DFT results

- Zr2S (#194), at 10 gigapascals: GFN1-xTB (tight binding) density of electronic states g(E) within roughly 0.2 eV on either side of the Fermi level 3.010 states/eV per atom
- NiPtRhOs (#47), (010) in-plane biaxial strain of +3.6%: r²SCAN density of electronic states g(E) within roughly 0.2 eV on either side of the Fermi level 1.548 states/eV per atom, average Fermi velocity 2.851 10⁵ m/s, E_strained − E_unstrained 44.07 meV atom⁻¹, mean in-plane stress σ∥ (positive = tensile) 13.38 GPa
- La4SnSbTe2 (P2/m): HSE06 density of electronic states g(E) within roughly 0.2 eV on either side of the Fermi level 0.275 states/eV per atom, Hill shear modulus 31.11 GPa, VRH Young's modulus 78.28 GPa, polycrystalline Poisson's ratio ν (Hill average) 0.258, longitudinal acoustic velocity (polycrystalline average) 3.895 km s⁻¹, polycrystalline shear wave velocity 2.224 km s⁻¹
- Ta8Ge (#139), with the lattice vectors of Ta8In: HSE06 density of electronic states g(E) within roughly 0.2 eV on either side of the Fermi level 0.734 states/eV per atom
- Al2PtTa4Nb (#6), with the lattice vectors of NbMo4PtAl2: r2SCAN+SOC density of electronic states g(E) within roughly 0.2 eV on either side of the Fermi level 0.474 states/eV per atom
- NaCl-type CdSe, uniaxial ε_[001] = +1.5%, ε⊥ = 0: r²SCAN density of electronic states g(E) within roughly 0.2 eV on either side of the Fermi level 0.170 states/eV per atom, average Fermi velocity 3.082 10⁵ m/s, E_strained − E_unstrained 1.466 meV atom⁻¹, uniaxial stress (tension positive) 1.642 GPa
- In3AuPt2Gd3 (#189): PBEsol density of electronic states g(E) within roughly 0.2 eV on either side of the Fermi level 0.599 states/eV per atom, spin polarisation of the electronic states near the Fermi level -10.58 %, maximum local spin moment 6.990 μB
- PtMoNb2 (#123): r2SCAN+SOC density of electronic states g(E) within roughly 0.2 eV on either side of the Fermi level 0.859 states/eV per atom, average Fermi velocity 3.764 10⁵ m/s
- RhFeReGe (#216): HSE06 density of electronic states g(E) within roughly 0.2 eV on either side of the Fermi level 0.433 states/eV per atom, spin polarisation of the electronic states near the Fermi level 49.69 %, maximum local spin moment 2.504 μB
- BSe (#225): v2-sregTM density of electronic states g(E) within roughly 0.2 eV on either side of the Fermi level 0.256 states/eV per atom, average Fermi velocity 14.88 10⁵ m/s
- Al2PtRh (#225): LDA density of electronic states g(E) within roughly 0.2 eV on either side of the Fermi level 0.633 states/eV per atom, average Fermi velocity 4.960 10⁵ m/s
- KRhF6 (R-3), -2% biaxial strain in the (10-10) plane: LDA density of electronic states g(E) within roughly 0.2 eV on either side of the Fermi level 0.771 states/eV per atom, spin polarisation of the electronic states near the Fermi level -99.36 %, maximum local spin moment 1.100 μB